Computed values

According to B3LYP-D4/C-PCM with no outer waters, the [Zr(C$_4$H$_4$O$_5$)(H$_2$O)$_5$]²⁺ complex in water (distorted capped trigonal prismatic, singlet, ligand bound by 1 alcohol O and 1 carboxyl O, protonated at carboxyl O; ligand, in any protonation state: L-malate) has a highest harmonic frequency of 3810 cm-1.
At the B3LYP-D4/C-PCM with no outer waters level, the aqueous [Bi(C$_2$H$_3$O$_2$)$_2$(H$_2$O)$_5$]⁺ ion (distorted dodecahedral, singlet, ligand bound by 3 carboxyl O; ligand, in any protonation state: acetate) shows a highest harmonic frequency of 3831 cm-1.
At the B3LYP-D4/C-PCM with no outer waters level, [Hg(C$_2$H$_3$O$_2$)$_2$(H$_2$O)$_2$] (solvent: water) (distorted seesaw, singlet, ligand bound by 2 carboxyl O; ligand, in any protonation state: acetate) shows a highest harmonic frequency of 3837 cm-1.
At the B3LYP-D4/C-PCM with no outer waters level, aqueous [Zr(C5H8NO4)(OH)3(H2O)] (distorted octahedral, singlet, ligand bound by 2 carboxyl O, protonated at amine N; ligand, in any protonation state: L-glutamate) shows a highest harmonic frequency of 3847 cm-1.